Within r2SCAN meta-GGA, the Mn$_3$Pt (10$\bar{1}$0) surface (space group #194) (8.9 Å film) (remark: doubtful) is found to have a D(E$_F$) of 0.729 states/eV per atom. CaF2-type nickel disilicide was studied in DFT (PBE), where its D(E$_F$) equals 0.299 states/eV per atom and its mean carrier speed at the Fermi energy equals 6.832 10⁵ m/s. A 2D form of tantalum diselenide (space group #194) (5 layers) was studied in DFT (PBE), where its D(E$_F$) equals 0.908 states/eV per atom. the MoTa (100) surface (space group #65) (11.3 Å film) was studied in r2SCAN meta-GGA, where its D(E$_F$) equals 1.016 states/eV per atom. the rock-salt aluminum arsenide (001) surface (space group #225) (13.1 Å film) was studied in optB88-vdW (remark: doubtful), where its D(E$_F$) equals 0.387 states/eV per atom. The (11-20) surface of PbSiGe2 (space group P3m1) (6.3 Å film) was studied in DFT (PBE), where its D(E$_F$) equals 0.647 states/eV per atom. CGe$_3$ (space group #160) was studied in DFT (PBEsol), where its D(E$_F$) equals 0.141 states/eV per atom. Within PBEsol+D3, a 2D form of GaSbSe$_2$Te (space group #160) (3 layers) is found to have a D(E$_F$) of 0.135 states/eV per atom.